Calculated properties

Within PBEsol+D3(BJ), InGa2Sb3 (P3m1) is found to have a computed band gap of 0.00 eV.